crystal; space group; functional; remark; result; observed
Ag3F7Ru; No. 8; HSE06; -; "computed minimum direct band gap 2.59 eV; computed band gap including spin-orbit coupling 2.58 eV"; -
Rb3Cm(PO4)2; P-3m1; HSE06; -; "computed minimum direct band gap 6.17 eV; computed band gap including spin-orbit coupling 5.51 eV"; -
A-type samarium(III) oxide; -; HSE06; 4f levels left out; computed minimum direct band gap 5.91 eV; Sm2O3 (cubic, Ia-3): band gap 5.0 eV
Br4Er4O3; No. 25; HSE06; 4f levels left out; computed minimum direct band gap 2.15 eV; -
orthorhombic tungstic oxide; No. 60; HSE06; -; "computed minimum direct band gap 2.90 eV; computed band gap including spin-orbit coupling 2.83 eV; computed E_g^dir (with SOC) 2.83 eV"; WO3 (P21/c): smallest direct gap 3.5 eV (direct optical gap, photoelectrochemical), band gap 2.6 eV (n-type)
F5HRu; No. 15; HSE06; -; computed minimum direct band gap 3.35 eV; -
Cl6Cs2KMo; No. 225; HSE06; -; computed minimum direct band gap 3.76 eV; -
CdF6K2Li2; No. 12; r2SCAN; -; computed minimum direct band gap 5.63 eV; -